{"formula": "hexagonal Ni₃PdSi₂", "sg": "P6̄m2", "xc": "RPA@r2SCAN", "enthalpy of formation [eV/atom]": -0.35}
{"formula": "trigonal AsCaO₆Sb", "sg": "P312", "xc": "HSE06", "enthalpy of formation [eV/atom]": -1.90}
{"formula": "VSn2", "sg": "Fddd", "xc": "PBEsol", "enthalpy of formation [eV/atom]": -0.14}
{"formula": "tetragonal BiO₂", "sg": "P4₂/mnm", "case": "starting space group Imma", "xc": "optB88-vdW", "enthalpy of formation [eV/atom]": -1.07}
{"formula": "trigonal S₆SnTaV", "sg": "P3̄1m", "xc": "SevenNet-l3i5 (machine-learned potential)", "remark": "not the ground state; doubtful: it includes the strain energy of another functional's geometry", "enthalpy of formation [eV/atom]": -0.68}
{"formula": "monoclinic MnS₆V₂", "sg": "C2/m", "xc": "PET-OMat-S (machine-learned potential)", "remark": "doubtful: it includes the strain energy of another functional's geometry", "enthalpy of formation [eV/atom]": -0.74}
{"formula": "orthorhombic BiNa₂Tl", "sg": "Pmmn", "xc": "PET-MAD-S 1.6 (machine-learned potential)", "enthalpy of formation [eV/atom]": -0.36}
{"formula": "tetragonal AgIr₈", "sg": "I4/mmm", "xc": "PBEsol", "enthalpy of formation [eV/atom]": 0.18}
{"formula": "tetragonal ordered TiIn₀.₅Ga₀.₅", "sg": "P4/mmm", "xc": "RPA@r2SCAN", "enthalpy of formation [eV/atom]": -0.37}
{"formula": "RbAu2PSe4", "sg": "I222", "xc": "PET-MAD-S 1.6 (machine-learned potential)", "enthalpy of formation [eV/atom]": -0.45}
{"formula": "trigonal ordered WSe₀.₂₅Te₁.₇₅", "sg": "P3m1", "xc": "rev-vdW-DF2", "enthalpy of formation [eV/atom]": -0.10}
{"formula": "CaAuZn2Ge", "sg": "I4mm", "xc": "r2SCAN", "enthalpy of formation [eV/atom]": -0.51}
{"formula": "rhombohedral Ga₃La₄", "sg": "R3̄", "xc": "PET-OMAD-S (machine-learned potential)", "enthalpy of formation [eV/atom]": -0.56}
{"formula": "hexagonal AuGeLa", "sg": "P6₃/mmc", "xc": "MACE-MPA-0 (machine-learned potential)", "enthalpy of formation [eV/atom]": -0.89}
{"formula": "trigonal AlAsInP", "sg": "P3m1", "xc": "RPA@r2SCAN", "enthalpy of formation [eV/atom]": -0.47}
{"formula": "cubic GaLa", "sg": "Pm3̄m", "xc": "AM05", "enthalpy of formation [eV/atom]": -0.56}